Simulation summary

GGA-PBEsol predicts that ordered Ge0.5Sn0.5HfO4 (P-4m2) (remark: doubtful: the cell and its end members may not have kept one structure) has a ΔH_mix relative to GeHf3O8 (P-4m2) and GeSn3O8 (P-4m2) of -40.00 meV atom⁻¹.

revTPSS predicts that GeHfSn2O8 (P-4m2) (remark: doubtful: it includes the strain energy of another functional's geometry) has a ΔH_mix relative to GeHf3O8 (P-4m2) and GeSn3O8 (P-4m2) of -10.22 meV atom⁻¹.